Calculated properties

1. Mo (bcc) grain boundary (Σ3, twist, (110) plane) with H solute, one segregated atom for every 0.84 nm² of boundary: DFT (PBEsol) (remark: the same calculation in r2SCAN missed its lab check) segregation energy from an interstitial site in bulk Mo (negative if bound) (most stable site) -0.59 eV